Simulation summary

At the r²SCAN on r²SCAN+rVV10 geometries level, a surface Ru atom (bonded to 9 Ru, and to Cl of the adsorbate; 1.2 Å below the adsorbate-free surface's top heavy atom) beside intact adsorbed MoOCl4 on 0.25 ML O(hcp)/Ru(0001)-(2×2) (coverage 0.99 per nm²) (remark: at best metastable, as a reacted form is lower) shows an initial-state Bader charge of Ru (no core hole) of 0.13 e and a net Bader charge of the core-ionized ruthenium atom, core-hole charge included of -0.17 e.
According to r²SCAN on r²SCAN+rVV10 geometries, a surface Ru atom (bonded to 6 Al and 4 Ru, and to Cl and Al of the adsorbate; 0.1 Å above the adsorbate-free surface's top heavy atom) beside intact adsorbed AlMe2Cl on bare RuAl(110) (coverage 1.00 per nm²) (remark: at best metastable, as a reacted form is lower) has an initial-state Bader charge of Ru (no core hole) of -1.71 e and a net Bader charge of the core-ionized ruthenium atom, core-hole charge included of -1.51 e.